First-principles data

crystal; system; functional; remark; result
perovskite-type CaTiO₃ incorporating 2 H in the interstices and 1 vacancy on the Ca sublattice per 8 formula units; most stable configuration found, fully relaxed, P1 symmetry, pseudocubic a ≤ b ≤ c; DFT (LDA); "the same calculation in r2SCAN+rVV10 missed its lab check; the cell is polar, so this may be a frozen ferroelectric's response"; "soft-mode frequency along a 129 cm-1; soft-mode frequency along b 103 cm-1; soft-mode frequency along c 224 cm-1; soft-mode share of the ionic permittivity along a 0.18; soft-mode share of the ionic permittivity along b 0.35; soft-mode share of the ionic permittivity along c 0.12"
gaseous Cr(OH)2; name: dihydroxochromium; CCSD(T)//ωB97X-D3(BJ); not checked against measurements; "vertical ionization energy 8.59 eV; adiabatic ionization energy 8.00 eV; vertical electron affinity 0.43 eV; adiabatic electron affinity 0.86 eV; anion vertical detachment energy 1.29 eV"
gas-phase dissociative ionization e⁻ + HfCp(OMe) → Hf(OMe)⁺ + Cp + 2 e⁻; -; ωB97M-V//ωB97X-D3(BJ); "not checked against measurements; spin-contaminated"; thermochemical threshold energy at 0 K 10.42 eV
an isolated pair of neutral Pt and Pb atoms; lowest electronic state found, relative to the separate atoms; scalar-relativistic PBE0; "not checked against measurements; lacks spin-orbit coupling, which matters here"; "interaction energy (2 Å apart) -0.281 eV; interaction energy (2.2 Å apart) -3.063 eV"